a hydrogen-like model (on r2SCAN's band mass) predicts that H_i in SrNb8O14 [#55] (remark: a hydrogen-like estimate) has a defect's donor level by HSE06, below the conduction-band bottom of 0.03 eV and a defect's deepest level by HSE06, from the nearer band edge of 0.03 eV.
r2SCAN+rVV10 predicts that ScTaC [#164] has a net moment of 0.00 μB/atom.
r2SCAN+rVV10 gives the (0001) rhombohedral As2Te3 surface an ionization energy of 4.98 eV.
DFT (r2SCAN) gives A15 V3Si [#223] an energy of formation of -0.51 eV/atom. As measured, it has a formation enthalpy of -154.9 kJ/mol (cubic).
r2SCANh gives In3AsS2 [Pmma] a volume of 28.8 Å³/atom.
r2SCAN, from the Fermi surface gives B2 CoGa [Pm-3m] a mean plasma frequency of 4.61 eV.
hybrid DFT (HSE06) predicts that MoO(SO4) [#85] (remark: the magnetic order is undecided) has a net moment of 0.00 μB/atom.
DFT (r2SCAN) predicts that CdGeN2 [#33] has an energy of formation of -0.09 eV/atom.